With r2SCAN, we obtain for a Ga atom (bonded to 4 O; 2.66 Å from the defect) at interstitial H (charge -1; as H on metal; nearest metals Ga at 1.6 Å, In at 2.0 Å, Ga at 2.7 Å, In at 2.7 Å and Ga at 3.3 Å) in amorphous In-Ga oxide (In:Ga = 1:1) (remark: such values missed their lab check; a learned potential made the glass; usually not the lowest form at this charge) a ⁷¹Ga quadrupolar coupling constant C_Q of 25.2 MHz and an EFG asymmetry parameter η of 0.53. Calculations on a Ga atom (bonded to 5 O; 2.41 Å from the defect) at interstitial H (charge -1; as a hydroxyl; nearest metals Ga at 2.4 Å, Ga at 2.6 Å, Zn at 2.7 Å, Ga at 2.8 Å and In at 3.0 Å) in amorphous mixed oxide of indium, gallium and zinc in the atomic proportions 1:4:1 with HSE06 on r2SCAN geometries (remark: such values missed their lab check; a learned potential made the glass; it may ionize in a larger cell; metals trap two of the electrons, and in HSE06 such forms are almost never as stable as charge +1) yield a ⁷¹Ga quadrupolar coupling constant C_Q of -13.8 MHz. Calculations on a Ga atom (bonded to 4 O; 3.39 Å from the defect) at interstitial H (charge -1; as a hydroxyl; nearest metals Ga at 2.6 Å, Ga at 2.6 Å, Ga at 2.8 Å, Ga at 3.4 Å and Zn at 3.4 Å) in amorphous mixed oxide of indium, gallium and zinc in the atomic proportions 2:3:1 with LAK on r2SCAN geometries (remark: such values missed their lab check; a learned potential made the glass; it may ionize in a larger cell; metals trap two of the electrons, and in HSE06 such forms are almost never as stable as charge +1) yield a ⁷¹Ga quadrupolar coupling constant C_Q of 25.9 MHz. With r2SCAN, we obtain for a Ga atom (neighbours O at 1.87, 1.88 and 1.91 Å; H at 1.55 Å; nearest metal Ga at 3.17 Å; 1.56 Å from the defect) at an O vacancy holding one H (charge +1; as H on metal; the missing O was bonded to 2 In and 2 Ga; nearest metals Ga at 1.8 Å, Ga at 2.6 Å, In at 2.7 Å, Ga at 3.5 Å and Ga at 3.5 Å) in a-InGaO (In:Ga = 2:1) (remark: such values missed their lab check; a learned potential made the glass; includes a lasting rearrangement of the glass) a ⁷¹Ga quadrupolar coupling constant C_Q of -24.2 MHz and an EFG asymmetry parameter η of 0.71.